First-principles data

[DFT (r2SCAN)] amorphous In-Ga-Zn oxide (In:Ga:Zn = 10:1:1), O atom (bonded to 2 In and 1 Ga; 2.85 Å from the defect) at interstitial H (charge -1; as a hydroxyl; nearest metals In at 2.7 Å, In at 2.8 Å, In at 2.8 Å, In at 3.0 Å and In at 3.0 Å) (remark: not checked against measurements; a learned potential made the glass; metals trap two of the electrons, and in HSE06 such forms are almost never as stable as charge +1; includes a lasting rearrangement of the glass; without the cell's charged background, about 0.2 eV higher per unit of positive charge; with the core hole its sign may differ): initial-state ΔBE(O 1s) vs. the O mean in the defect-free film = 0.10 eV, initial-state O 1s core-level shift (CLS) from the same atom's binding energy in the pristine structure = -0.19 eV